{"compound": "reaction Ti(N(CH3)2)3(Cp)* + H* → Ti(N(CH3)2)3* + CpH* on Si-terminated C49-TiSi2(021) (axes a < c < b)", "method": "rev-vdW-DF2", "remark": "this method missed its lab check; the path may rise further; only an estimate, as no saddle converged", "transition-state energy relative to the separately adsorbed reactants [eV]": 1.76}
{"compound": "monoclinic gallium sesquioxide", "system": "F–Fe defect pair (FO–FeGa), charge +1, spin 5/2, on the O site with 3 Ga at a mean 1.91 Å and the Ga site with 6 O at a mean 2.00 Å, about C1 symmetry, nucleus: O with 3 Ga at 1.87 to 2.14 Å and 1 Fe at 2.02 Å, 2.02 Å from the atom with the most spin", "method": "r²SCAN on HSE06 geometries", "¹⁷O NQCC [MHz]": -2.46, "Voronoi spin population of the atom [electrons]": 0.106}
{"compound": "ordered Hf0.5Zr0.5O2", "space_group": "#65", "system": "Pd in an interstitial position (Pd_{i})", "method": "HSE", "remark": "a lower state may be missing; less sure for a partly filled d or f shell; the host's gap may be too narrow; this method missed its lab check", "(4+/3+) CTL above the VBM [eV]": 1.31, "(4+/3+) CTL below the CBM [eV]": 4.05, "(3+/2+) CTL above the VBM [eV]": 1.64, "(3+/2+) CTL below the CBM [eV]": 3.72, "(2+/1+) CTL above the VBM [eV]": 2.59, "(2+/1+) CTL below the CBM [eV]": 2.76}
{"compound": "a free-standing (001) film of 6 cation layers cut from monoclinic (P21/c) ZrO2", "system": "2×1 cell, bare, doped with 1 Nb for Zr and 1 N for O per 54 Å² cell, dopants in the outermost cation layer", "method": "one-shot HSE06 on r²SCAN+rVV10 orbitals and geometries", "remark": "not checked against measurements; the k-mesh can miss a band edge", "IP (surface near the dopants) [eV]": 8.14, "ionization energy at the surface far from the dopants [eV]": 8.43, "electron affinity (EA) at the face closest to the dopants [eV]": 3.22, "electron affinity χ on the far side of the film [eV]": 3.50, "calculated band gap (counting any surface states) [eV]": 4.9}
{"compound": "polar Pca2₁ HfO2 containing La on 6.25% of cation sites together with compensating O-site vacancies on 1.56% of O sites", "system": "on a (111) polar-phase template at 0% epitaxial strain, in its own energetically favored orientation, one Hf30La2O63 quasirandom configuration", "method": "r²SCAN+rVV10", "CN_eff(La)": 6.5, "mean La bond length [angstrom]": 2.389, "CN_eff(Hf)": 6.6, "mean Hf bond length [angstrom]": 2.130, "CN_eff(O)": 3.3, "mean O bond length [angstrom]": 2.135}
{"compound": "pristine α-Al2O3(0001)", "system": "band of the torsion of CH3 bonded to Si (the lower in wavenumber of 2 such; one mode per cell) at the reacting site after the step SiMe3Cl → SiMe3* + Cl*, 1.4 nm² supercell", "method": "r²SCAN+rVV10", "remark": "not checked against measurements; other bonds also changed, which the equation doesn't show; the product may have lower forms", "out-of-plane IR intensity per cell [km/mol]": 0.5}
{"compound": "amorphous indium gallium zinc oxide with an atomic ratio of In:Ga:Zn = 2:3:1", "system": "Ga atom (bonded to 5 O at 1.84 to 2.29 Å) (the lower in coupling of 2 such), pristine, quenched model 7", "method": "r²SCAN with semicore states", "remark": "such values missed their lab check; a learned potential made the glass", "⁷¹Ga QCC (C_Q) [MHz]": -29.4}
{"compound": "Rh(CH2CHCH2)2 on the (111) surface of rhodium precovered with 3.8 iodine atoms per nm²", "system": "1.57 nm² surface supercell", "method": "r²SCAN+rVV10//rev-vdW-DF2", "remark": "the same calculation in rev-vdW-DF2 missed its lab check on clean surfaces; the clean surface was searched harder than the layer; the slab's lower magnetic state isn't used; the clean surface's cell may differ in width", "ΔΔE_ads vs. clean surface (positive = weaker binding) [eV]": 0.69}